PET-OMAD-S (machine-learned potential) predicts that monoclinic PbIn₂HgCl₄ [C2/m] has a V/N of 28.6 Å³ per atom.

r²SCAN+D3(BJ) predicts that tetragonal thorium nitride iodide [P4/nmm] has a formation energy per atom of -2.19 eV per atom.

PET-MAD-S 1.6 (machine-learned potential) predicts that orthorhombic Zn₂Be₂STe₃ [Pmm2] (remark: without LO-TO splitting) has a top zone-centre optical mode of 509 1/cm.

MACE-MPA-0 (machine-learned potential) gives TiCuZn [P63/mmc] a V/N of 14.4 Å³ per atom.

hybrid DFT (HSE06) predicts that monoclinic Ag₂P₂O₇ [C2/m] (applied [001]–[010] shear of +1.12%) has a calculated lowest direct bandgap of 0.745 eV, an energy relative to the unstrained structure of 0.202 meV/atom and a shearing stress (τ) of 0.445 GPa.

HISS predicts that tetragonal Co₃Ir₅ [P4/mmm] (remark: doubtful: the cell isn't fully relaxed) has a calculated Eg of 0.00 eV.

MACE-MPA-0 (machine-learned potential) gives RuNi4 [R-3m] (remark: without LO-TO splitting) a top zone-centre optical mode of 270 1/cm.

r²SCAN+D3(BJ)-ATM+SOC predicts that Li2ThBr2I4 [C2/m] has a V/N of 40.0 Å³ per atom.

hybrid DFT (HSE06) predicts that MgPd2Cd3 [P6/mmm] (on the lattice of MgPd2Zn3) has a DOS near EF (about ±0.2 eV) of 0.312 states/eV per atom.

DFT-PBEsol predicts that MgYNi2Bi2 [P-3m1] has a lowest Γ-point phonon frequency excluding acoustic modes (imaginary reported as negative) of 61.39 1/cm.

MS2 gives tetragonal zinc tin phosphide [P4̄m2] (-2% (001) biaxial strain) an energy relative to the unstrained structure of 6.813 meV/atom and a mean biaxial stress (tension positive) of -2.242 GPa.

DFT-PBEsol predicts that tetragonal Al₇GaSr₂ [P4̄m2] has a length of lattice vector a of 4.419 angstrom, a lattice constant c of 11.08 angstrom, a mass density of 3.329 g/cm3 and a mean nearest-neighbour (NN) spacing of 2.775 angstrom.

DFT-PBEsol predicts that Cs3KAu2P2 [Pm] (on the lattice of Cs3KAg2P2) (remark: without LO-TO splitting) has a top zone-centre optical mode of 309 1/cm.

hybrid DFT (HSE06) gives monoclinic Zn₃CdS₃Te [Cm] a length of lattice vector a of 15.05 angstrom, a unit-cell parameter b of 4.009 angstrom, a lattice constant c of 6.997 angstrom, a mass density of 4.720 g/cm3, a mean nearest-neighbour (NN) spacing of 2.436 angstrom and an angle between the a and c axes of the conventional cell of 117.5 deg.

MS1 gives tetragonal GaAl₂Zr [I4/mmm] a V/N of 17.6 Å³ per atom.

DFT-PBEsol gives cubic PdSrF₆ [Fm3̄m] (+3% (001) biaxial strain, out-of-plane dimension fixed) a lowest Γ-point phonon frequency excluding acoustic modes (imaginary reported as negative) of 32.21 1/cm, an average high-frequency dielectric constant of 2.208, a n_avg (long-wavelength limit, mean over directions) of 1.486 and a birefringence (ne − no) of 0.007.